Formula, Symmetry, System, Method, Remark, Result
ZnH2, P42/mnm, "temperature: 300, bands: hse06, carriers: electrons, doping: 19", "AMSET (r2SCAN's bands fitted to HSE06's, with spin-orbit coupling)", -, relative contribution of polar optical phonons to electron scattering in the pure crystal at 300 K 54 %; Fröhlich scattering rate for electrons in the pristine material at 300 K 4.0 per ps; AMSET-predicted Seebeck coefficient α at 300 K for 10¹⁹ cm⁻³ electron doping -191 μV K⁻¹
PbBiFeHfO6, R3, (11-23) surface, r2SCAN+U, may be polar, E_surf 1.05 J/m²
Al3Sb4, R3m, -, r2SCAN+rVV10, -, volume per atom 29.5 Å3/atom
LaBi2, I4/mmm, -, r2SCAN+rVV10, -, magnetization M 0.00 Bohr magnetons per atom
LiBe2AlS4, Pc, -, DD-r2SCANH, -, calculated E_gap 5.67 eV
Li2BaIr, Cmcm, -, r2SCAN, -, "current spin polarization (I_maj − I_min)/(I_maj + I_min) 0.00 %; smallest principal plasma frequency 2.21 eV; maximum directional plasma frequency ω_p,max 4.84 eV; product of bulk resistivity and electron mean free path 21.9 10⁻¹⁶ Ω m²; minimum ρλ over the transport axes 11.8 10⁻¹⁶ Ω m²; ρλ along the worst axis 59.2 10⁻¹⁶ Ω m²"
Mg2Ga2(CN2)5, P-1, -, r2SCANh, -, calculated E_gap 3.11 eV
Bi2O2(TeO3), P1, carriers: electrons, "HSE06 with spin-orbit coupling where it matters, over all directions", -, electron effective mass 0.86 mₑ
Ac3ThBi4, C2/m, -, isotropic Eliashberg theory in r2SCAN, -, "T_c (iso. Eliashberg, r2SCAN) 0.0 K"
TiTaIrPtGe2, Pmc21, -, HSE06, -, calculated density 13.71 g/cm3; decomposition energy (negative if stable) 162 meV per atom
Hf4Te3Se5, R3m, -, "Boltzmann transport at a constant relaxation time (r2SCAN's bands fitted to HSE06's, with spin-orbit coupling)", -, maximum n-type power factor at 300 K (τ = 10 fs) 4.0 μW/(cm K²); maximum n-type power factor along the best axis at 300 K (τ = 10 fs) 4.4 μW/(cm K²); peak thermoelectric power factor (PF) for holes at 300 K with a constant relaxation time of 10 fs 1.9 μW/(cm K²); maximum p-type power factor along the best axis at 300 K (τ = 10 fs) 2.2 μW/(cm K²); undoped Seebeck coefficient at 300 K 2 μV K⁻¹; conductivity effective mass at an electron concentration of 10²⁰ cm⁻³ and 300 K 0.38 mₑ
scheelite-type yttrium arsenate, I41/a, -, Boltzmann equation in r2SCAN, -, "off-diagonal share of the lattice thermal conductivity at 300 K from r2SCAN Boltzmann transport 2.60 %; r2SCAN Boltzmann-transport lattice thermal conductivity anisotropy (highest/lowest direction) at 300 K 1.47; worst-direction phonon thermal conductivity k_ph at 300 K (Boltzmann transport, r2SCAN) 8.85 W/m-K; mean relative phonon linewidth at 300 K (BTE, r2SCAN) 1.06 %; orientation-averaged phonon thermal conductivity at 300 K from r²SCAN Boltzmann transport calculations 11.65 W/m-K"
NiAlO2, P21/m, -, r2SCAN+U, -, calculated density 4.94 g/cm3; decomposition energy (negative if stable) 233 meV per atom
Ti3Ta2V4WO20, Cm, -, r2SCAN+U, -, calculated minimum direct band gap 1.44 eV
Li2Ag2ScTe4, P-3m1, -, optB86b-vdW, -, volume per atom 24.7 Å3/atom
Mg4NiO5, P63/mmc, -, r2SCAN+U, -, calculated E_gap 3.96 eV
Hf2CdC, P63/mmc, -, r2SCAN, -, ΔE_f -0.64 eV atom⁻¹
Cu2GeSiHI3, P3m1, -, "r2SCAN with independent particles and HSE06's gap, where absorption reaches 1 per μm", "by direct transitions alone, 0.03 eV above the indirect gap", absorption onset (α = 1 μm⁻¹) 1.39 eV
TiWGe2Si2, F222, -, PBEsol, -, ΔE_f -0.36 eV atom⁻¹
SrBe2B, Cmmm, -, r2SCAN+rVV10, -, calculated E_gap 0.00 eV
HfTiV4, R3m, -, r2SCAN, the magnetic order is undecided, largest site-resolved magnetic moment 1.26 μ_B; J_s 0.02 T; abs(P(E_F)) 5 %; magnetic energy difference ΔE = E_other − E_FM (lowest-energy other order) -16 meV per magnetic atom
TlBa2Sr2V3O12, P21/m, -, r2SCAN, -, volume per atom 17.5 Å3/atom
SrCeCu2O4, P2/m, "temperature: 300, grain: 50", HSE06, -, "lattice part of the thermal conductivity parallel to c at 300 K (Boltzmann transport theory, HSE06 hybrid DFT) 16.69 W/m-K; ratio of polycrystalline to single-crystal lattice thermal conductivity for 50 nm grains at 300 K in HSE06 40 %"
BaMgSiS4, Ama2, -, r2SCAN, -, incompressibility 36 GPa
InGe2P, Pmn21, -, r2SCAN, -, electronic dielectric permittivity ε_el (r2SCAN meta-GGA) 13.50
Cs2Ge2Te5, C2/c, temperature: 300, Boltzmann equation in r2SCAN+rVV10, -, "orientation-averaged phonon thermal conductivity at 300 K from r²SCAN Boltzmann transport calculations 0.16 W/m-K; worst-direction phonon thermal conductivity k_ph at 300 K (Boltzmann transport, r2SCAN) 0.14 W/m-K; r2SCAN Boltzmann-transport lattice thermal conductivity anisotropy (highest/lowest direction) at 300 K 1.46; mean relative phonon linewidth at 300 K (dispersion-corrected r2SCAN) 7.1 %; coherence fraction κ_C/(κ_P + κ_C) at 300 K in vdW-corrected r2SCAN 67 %"
Cu6Cr3RhMo4O24, C2/c, -, r2SCAN, without LO-TO splitting, ω_max(Γ) 762 cm-1
FeHf4S8, F-43m, "wavelength: 555, thickness: 200", "r2SCAN+rVV10, from the optical spectrum", -, Drude plasma energy ħω_p 1.69 eV
L10 PdZn, P4/mmm, (112) face, r2SCAN, -, E_surf 1.56 J/m²
LaTiSiO4N, Cc, -, HSE06, -, calculated E_gap 3.24 eV
K2SiS4, P-1, -, Slack's formula on r2SCAN's elastic constants, -, Slack-model lattice thermal conductivity κ_L at 300 K 0.9 W/m-K
Cd3ZnS4, Pmn21, -, G0W0 with spin-orbit coupling, -, calculated E_gap 2.69 eV